DFT-PBEsol predicts that the band of the Si-O stretch of OH bonded to Si (mixed with the Si-O stretch of O bonded to Ru and Si; the higher in wavenumber of 2 such; one mode per cell) at the reacting site after the step O-H* + O-Ru(EtCp)* → (O)2Ru* + EtCpH (earlier: Ru(EtCp)(dmpd) binds at O-H and loses dmpd as Hdmpd; dmpd = 2,4-dimethylpentadienyl) on a-SiO2 (4.1 OH/nm²) (1.5 nm² cell) (remark: such values missed their lab check in r2SCAN+rVV10; one small patch, and a learned potential made the glass; the product may have lower forms) has a harmonic vibrational wavenumber ν̃ of 967 1/cm.